First-principles data

Crystal  Case  Theory  Remark  Energy released on binding a free Cl atom, with the defect in charge state +1 both before and after [eV]
V_O with added Cl near the a-SiO2/a-InGaZnO4 interface  distance from interface 1 into the amorphous InGaZnO4: 0.8 Å  r2SCAN  one site in one model; not checked against measurements  4.53